Calculated properties

[r2SCAN-D4/SMD//B3LYP-D4] Si–N bond cleavage by HF together with H3O⁺ in the silicon nitride cluster model SiF3-NH2 in aqueous solution, 3 extra explicit H2O, [preassociated etchant] = 1 M, associative mechanism (remark: this method missed its lab check; the change with temperature is unreliable; ωB97M-V's Si-N barriers are far below those from measured etch rates): log10 of the Eyring rate per bond in s⁻¹ (80 °C, 1 mol/L of preassociated etchant) = 2.3